{"formula": "V₂AlC", "sg": "P6₃/mmc, no. 194", "case": "vacancy-mediated migration of Cr, Al-site substitutional–vacancy pair, vacancy also on the Al site", "xc": "PBEsol on r²SCAN geometries", "magnetic moment of the chromium atom in the minimum-energy configuration [Bohr magnetons]": 1.43}
{"formula": "TiSi₂", "sg": "Cmcm, no. 63", "case": "Cr incorporated on the Ti sublattice", "xc": "RPBE on r²SCAN geometries", "atomic magnetic moment of chromium [Bohr magnetons]": 1.63}
{"formula": "Nb₂N", "sg": "P3̄1m, no. 162", "case": "vacancy-mediated migration of Cr, Nb-site substitutional–vacancy pair, vacancy also on the Nb site", "xc": "RPBE on r²SCAN geometries", "Cr magnetic moment at the saddle point [Bohr magnetons]": 0}